First-principles data

NbAl3 (I4/mmm), Y migration by the vacancy mechanism, on Al's site, paired with a vacancy of Al, rich limits set by the pure elements or spontaneous vacancies, ignoring other compounds by PBEsol on r2SCAN geometries (remark: the same calculation in r2SCAN missed its lab check; diffusion in real samples may be far faster) → activation energy of diffusion with equilibrium vacancies (Nb-rich) 3.10 eV, activation energy of diffusion with equilibrium vacancies (Al-rich) 3.66 eV
Ru<sub>2</sub>Al<sub>3</sub> (I4/mmm), vacancy-assisted Nb migration, solute Nb substituted for Ru plus an Ru vacancy as the starting pair, whose minimum-energy configuration has Nb on the Al site, rich conditions bounded by the pure elements or by vacancies forming spontaneously, ignoring competing phases by RPBE on r2SCAN geometries (remark: the same calculation in r2SCAN missed its lab check; an upper bound; diffusion in real samples may be far faster) → activation energy of diffusion with equilibrium vacancies (Ru-rich) 5.07 eV, activation energy of diffusion with equilibrium vacancies (Al-rich) 3.39 eV
ScAl (Pm-3m), vacancy-assisted Ga migration, substitutional on the Al site, paired with an Al vacancy, chemical potentials limited by the elemental phases or spontaneous vacancy formation, competing compounds neglected by DFT (r2SCAN) (remark: this method missed its lab check; the whole cell distorts, so it may depend on the cell's size; an upper bound; diffusion in real samples may be far faster) → activation energy of diffusion with equilibrium vacancies (Sc-rich) 3.11 eV, activation energy of diffusion with equilibrium vacancies (Al-rich) 4.10 eV
TaN (P-6m2), Ga migration by the vacancy mechanism, on N's site, paired with a vacancy of N, rich limits set by the pure elements or spontaneous vacancies, ignoring other compounds by RPBE on r2SCAN geometries (remark: the same calculation in r2SCAN missed its lab check; may not be converged with the cell's size; diffusion in real samples may be far faster) → activation energy of diffusion with equilibrium vacancies (Ta-rich) 5.27 eV, activation energy of diffusion with equilibrium vacancies (N-rich) 7.16 eV
Ti2CN (I41/amd), Pt migration by the vacancy mechanism, an ordered alloy, on Ti's site, paired with a vacancy of Ti by RPBE on r2SCAN geometries (remark: the same calculation in r2SCAN missed its lab check; diffusion in real samples may be far faster) → activation energy of diffusion with equilibrium vacancies (against bulk Ti) 8.14 eV
Ni<sub>2</sub>Al<sub>3</sub> (P-3m1), vacancy-assisted Mg migration, solute Mg substituted for Ni plus an Ni vacancy as the starting pair, whose minimum-energy configuration has Mg on the Al site, rich conditions bounded by the pure elements or by vacancies forming spontaneously, ignoring competing phases by RPBE on r2SCAN geometries (remark: the same calculation in r2SCAN missed its lab check; an upper bound; diffusion in real samples may be far faster) → activation energy of diffusion with equilibrium vacancies (Ni-rich) 3.58 eV, activation energy of diffusion with equilibrium vacancies (Al-rich) 2.10 eV
rhodium aluminide (Pm-3m), vacancy-assisted Re migration, substitutional on the Al site, paired with an Al vacancy, chemical potentials limited by the elemental phases or spontaneous vacancy formation, competing compounds neglected by RPBE on r2SCAN geometries (remark: the same calculation in r2SCAN missed its lab check; diffusion in real samples may be far faster) → activation energy of diffusion with equilibrium vacancies (Rh-rich) 3.04 eV, activation energy of diffusion with equilibrium vacancies (Al-rich) 4.63 eV
Mo3Si (Pm-3n), Os migration by the vacancy mechanism, on Mo's site, paired with a vacancy of Mo, rich limits set by the pure elements or spontaneous vacancies, ignoring other compounds by DFT (r2SCAN) (remark: this method missed its lab check; an upper bound; diffusion in real samples may be far faster) → activation energy of diffusion with equilibrium vacancies (Mo-rich) 4.83 eV, activation energy of diffusion with equilibrium vacancies (Si-rich) 4.38 eV